cinnabar mercuric telluride, (10-10)-oriented surface, d_slab = 13.7 Å
functional: DFT (PBE)
surface energy γ: 0.1 J m⁻²

Co2Pd in Immm, (001) surface, 11.9 Å film
functional: PET-OMat-S (machine-learned potential)
surface energy γ: 2.5 J m⁻²

NiCu2 in I4/mmm, (001) surface, 5.3 Å film
functional: PW91
surface energy γ: 1.9 J m⁻²

cubic MgAg in #221, (110)-oriented surface, d_slab = 6.9 Å
functional: EAM (force field)
surface energy γ: 0.7 J m⁻²

α-GeTe in R3m, (11-20) surface, 4.2 Å film
functional: r2SCAN meta-GGA
surface energy γ: 0.2 J m⁻²

monoclinic SrZn2N2 in #10, (110)-oriented surface, d_slab = 7.6 Å
functional: DFT (PBEsol)
surface energy γ: 0.3 J m⁻²

orthorhombic HfPdSi in #62, (001)-oriented surface, d_slab = 15.0 Å
functional: DFT (PBE)
remark: doubtful: it includes the strain energy of another functional's geometry
surface energy γ: 2.3 J m⁻²

orthorhombic Sr3P4 in #43, (010)-oriented surface, d_slab = 4.3 Å
functional: DFT (PBEsol)
surface energy γ: 0.6 J m⁻²